{"formula": "C2 Nb3 Sn2 Zr1(10-11) slab", "sg": "P3m1, #156", "case": "Zr-terminated, with C beneath", "xc": "r2SCAN", "work function [eV]": 3.40}
{"formula": "La3 N1 S3(101) slab", "sg": "Pnma, #62", "case": "terminated by S (out of LaS2), with LaS (out of LaS2) and La beneath, from the bulk band edges", "xc": "r2SCAN", "electron affinity [eV]": 3.51}
{"formula": "2H-WS2", "sg": "P6_3/mmc, #194", "case": "P incorporated on the S sublattice (P_S), defect formation energy minimized over growth conditions", "xc": "r²SCAN+rVV10 with HSE06 band edges", "formation energy with Fermi level at valence band top (charge 0) [eV]": 1.19, "formation energy with Fermi level at valence band top (charge -1) [eV]": 1.28}
{"formula": "Se3 Y2(010) slab", "sg": "Fddd, #70", "case": "Se3 Y2-terminated, with Se3 Y2 beneath, from the bulk band edges", "xc": "HSE06", "electron affinity [eV]": 3.74}
{"formula": "Cl8 Cu2 Te1 Tl1", "sg": "P-1, #2", "xc": "r²SCAN+rVV10", "formation energy [eV per atom]": -0.81}
{"formula": "In1 Sb1 Se2", "sg": "R-3m, #166", "case": "In–Sb exchange defect, charge: 0", "xc": "r²SCAN+rVV10", "energy to exchange two nearby atoms [eV]": 0.58}
{"formula": "Ge1 O8 Zr3", "sg": "I-42m, #121", "case": "Ge self-interstitial (Ge_i)", "xc": "r²SCAN with HSE06 band edges", "remark": "further charges may be stable", "transition level above valence band (-2/-4) [eV]": 5.03, "transition level below conduction band (-2/-4) [eV]": 0.69}
{"formula": "monoclinic HfO2", "case": "S-Sn pair (S_O–Sn_Hf)", "xc": "r2SCAN", "remark": "a level of S_O–Sn_Hf may be missing", "metastable transition level above valence band (-1/-2) [eV]": 3.58}
{"formula": "Ag1 Ba1 F1 Se1(100) slab", "sg": "P4/nmm, #129", "case": "Ag1 Ba1 F1 Se1-terminated, with Ag1 Ba1 F1 Se1 beneath", "xc": "r2SCAN", "surface energy [J/m²]": 0.64}
{"formula": "Ge1 Mn2(10-10) slab", "sg": "P6_3/mmc, #194", "case": "terminated by a half layer of MnGe, with 2 Mn beneath", "xc": "r2SCAN", "work function [eV]": 4.38}
{"formula": "LaCu7O12", "sg": "Im-3", "case": "(100) surface, ending in LaCu3O4 over 2 O and, on the other side, ending in 2 O over 2 O and 4 Cu", "xc": "r2SCAN", "mean surface energy [J/m²]": 1.44, "mean tensile surface stress averaged over directions [N/m]": 1.3}
{"formula": "C1 N3 Sc8", "sg": "R-3m, #166", "xc": "r2SCAN", "nearest neighbours (Sc–N) [Å]": 2.23, "nearest neighbours (Sc–C) [Å]": 2.25}